1. KRbAu2 (space group P4/mmm): OFR2 E_form -0.21 eV/atom
2. Ba4Tl3InSb4 (space group Cm): DFT-r2SCAN (remark: doubtful) ⟨ε∞⟩ 12.50, directionally averaged long-wavelength refractive index 3.536
3. CaNa2SiSTe3 (space group Cm), using the CaAg2SiSTe3 cell parameters: DFT-PBEsol static εr 13.2
4. Sb4Se4BrCl3 (space group P3m1), -2.4% uniaxial strain along [1-100]: r2SCAN+D3(BJ) unit cell dimension a 7.865 angstrom, lattice parameter c 6.268 angstrom, density ρ 4.807 g/cm^3, mean NN distance 2.760 angstrom, minimum distance from Sb to its nearest neighbors 2.710 angstrom, maximum distance from Sb to its first-shell neighbors 3.033 angstrom
5. Ti2N2O (space group I4/mmm): DFT-r2SCAN (remark: doubtful) directionally averaged hole effective mass (harmonic mean) 0.538 m₀
6. IrCuAl2 (space group Cmme): DFT-HSE06 volume per atom 13.3 Å^3/atom
7. Pd3TeS3Se2 (space group Cm): DFT-PBEsol (remark: without LO-TO splitting) maximum zone-center phonon frequency (no LO-TO splitting) 273 cm⁻¹
8. CdZr2Au3 (space group P4/mmm): PET-OMAD-S (machine-learned potential) volume per atom 18.7 Å^3/atom